First-principles data

amorphous In-Zn-O with In:Zn = 1:5, O atom (bonded to 1 In and 3 Zn at 1.95 to 2.05 Å), defect-free, quenched sample 6 by LAK on r2SCAN geometries (remark: such values missed their lab check; a learned potential made the glass) → quadrupole coupling C_Q of ¹⁷O -3.35 MHz
amorphous Ga-Zn-O with Ga:Zn = 1:5, O atom (bonded to 1 Ga and 2 Zn; 3.37 Å from the defect) at an O vacancy (charge +2; the missing O was bonded to 1 Ga and 2 Zn; nearest metals Zn at 2.2 Å, Zn at 2.3 Å, Ga at 2.7 Å, Ga at 3.1 Å and Zn at 3.3 Å) by LAK on r2SCAN geometries (remark: such values missed their lab check; a learned potential made the glass; includes a lasting rearrangement of the glass) → quadrupole coupling C_Q of ¹⁷O 4.64 MHz
In-Ga-Zn oxide (amorphous, 1:4:1 metal atomic ratio), O atom (bonded to 3 Ga; 2.56 Å from the defect) at an O vacancy holding two H (charge 0; as two H on metals; the missing O was bonded to 2 Ga and 1 Zn; nearest metals Ga at 1.8 Å, Ga at 2.4 Å, Zn at 2.6 Å, Ga at 3.0 Å and Ga at 3.6 Å) by LAK on r2SCAN geometries (remark: such values missed their lab check; a learned potential made the glass; includes a lasting rearrangement of the glass) → quadrupole coupling C_Q of ¹⁷O 4.26 MHz
amorphous In-Ga-O with In:Ga = 1:1, O atom (bonded to 2 In and 2 Ga; 3.55 Å from the defect) at interstitial H (charge +1; as a hydroxyl; nearest metals In at 2.7 Å, In at 2.7 Å, In at 2.8 Å, Ga at 3.0 Å and Ga at 3.4 Å) by LAK on r2SCAN geometries (remark: such values missed their lab check; a learned potential made the glass) → quadrupole coupling C_Q of ¹⁷O 3.16 MHz
amorphous In-Ga-O with In:Ga = 2:1, O atom (bonded to 3 In; 1.80 Å from the defect) at interstitial H (charge +1; as a hydroxyl; nearest metals In at 2.5 Å, In at 2.5 Å, In at 2.8 Å, In at 3.0 Å and In at 3.1 Å) by r²SCAN (remark: such values missed their lab check; a learned potential made the glass; the sign means little, as η is near 1) → quadrupole coupling C_Q of ¹⁷O 2.71 MHz, field-gradient asymmetry η 1
amorphous Ga<sub>2</sub>O<sub>3</sub>, O atom (bonded to 3 Ga; 3.22 Å from the defect) at an O vacancy (charge +2; the missing O was bonded to 3 Ga; nearest metals Ga at 1.9 Å, Ga at 2.2 Å, Ga at 2.9 Å, Ga at 3.0 Å and Ga at 3.2 Å) by HSE06 on r2SCAN geometries (remark: such values missed their lab check; a learned potential made the glass; includes a lasting rearrangement of the glass) → quadrupole coupling C_Q of ¹⁷O 6.39 MHz
amorphous In-Ga oxide (In:Ga = 1:2), O atom (bonded to 2 In and 1 Ga; 2.82 Å from the defect) at an O vacancy (charge 0; the missing O was bonded to 1 In and 2 Ga; nearest metals In at 1.7 Å, Ga at 1.8 Å, Ga at 2.8 Å, Ga at 3.1 Å and In at 3.3 Å) by LAK on r2SCAN geometries (remark: such values missed their lab check; a learned potential made the glass; includes a lasting rearrangement of the glass) → quadrupole coupling C_Q of ¹⁷O 5.91 MHz
In-Ga-Zn oxide (amorphous, 2:1:3 metal atomic ratio), O atom (bonded to 1 In and 3 Zn; 3.33 Å from the defect) at an O vacancy (charge 0; the missing O was bonded to 1 In, 1 Ga and 2 Zn; nearest metals Zn at 1.6 Å, Zn at 1.6 Å, In at 2.0 Å, Ga at 2.3 Å and Zn at 3.3 Å) by r²SCAN (remark: such values missed their lab check; a learned potential made the glass) → quadrupole coupling C_Q of ¹⁷O 2.93 MHz, field-gradient asymmetry η 0.39